Calculated properties

- SrLaRh2N2 in P-4m2, neutral vacant N site, 24-atom host supercell, chemical potentials taken from the elemental phases: PET-OMat-S (machine-learned potential) E_form 2.82 eV
- HfTi3Ge2Si6 in C2, neutral vacant Si site (next to 4 Ge, 1 Hf, 5 Si and 4 Ti), 36-atom host supercell, chemical potentials taken from the elemental phases: MACE-MPA-0 (machine-learned potential) E_form 1.80 eV
- Ta2NbN3 in P63/mmc, neutral vacant N site (next to 6 Ta), 48-atom host supercell, chemical potentials taken from the elemental phases: PBEsol E_form 3.59 eV
- Au12Cu3Zn in P4/mmm, neutral antisite Cu on the Au sublattice (site 5 of 5), 32-atom host supercell, chemical potentials taken from the elemental phases: PBEsol E_form 0.04 eV
- HfVPd3Te10 in P1, neutral vacant Te site (site 9 of 10), 30-atom host supercell, chemical potentials taken from the elemental phases: LDA (remark: doubtful: it includes the strain energy of another functional's geometry) E_form 1.70 eV
- ScCu9Al2 in C2/m, neutral Al vacancy, 36-atom cell, from the pure elements: PBEsol E_form 2.06 eV
- Ta2Nb in I4/mmm, neutral vacant Ta site, Nb-rich limit, 27-atom supercell: SevenNet-l3i5 (machine-learned potential) E_form 2.82 eV
- Au3GaAl2 in P21/m, neutral Al self-interstitial, 24-atom host supercell, chemical potentials taken from the elemental phases: r²SCAN+D3(BJ)-ATM E_form 1.44 eV
- ScAsTe in P4/nmm, neutral vacant Te site, 24-atom host supercell, chemical potentials taken from the elemental phases: HSE06 (remark: doubtful: it includes the strain energy of another functional's geometry) E_form 1.38 eV
- Zr2Pt9Sn in P4/mmm, neutral vacant Pt site (site 2 of 4), 24-atom host supercell, chemical potentials taken from the elemental phases: r2SCAN E_form 2.02 eV
- Pb8Se3Te5 in P2/m, neutral Se self-interstitial, 32-atom host supercell, chemical potentials taken from the elemental phases: HSE06 (remark: doubtful: it includes the strain energy of another functional's geometry) E_form 1.55 eV
- LaCoIn5 in P4/mmm, neutral In-on-Co antisite, 28-atom cell, from the pure elements: PBEsol E_form 1.01 eV